We ran r²SCAN+rVV10 on the band of the antisymmetric Si-O stretch of O bonded to two Si (one mode per cell) at the reacting site before the step O-SiMe3* + AlCl3 → O-AlCl2* + SiMe3Cl (earlier: SiMe3(NMe2) binds at O-H and loses NMe2 as HNMe2) on α-cristobalite SiO2(101) surface with 4.9 single silanol groups per nm² (1.6 nm² cell) (remark: such values missed their lab check in r2SCAN+rVV10) and found that its harmonic wavenumber is 1086 cm-1 and its harmonic wavenumber with D in place of H is 1086 cm-1.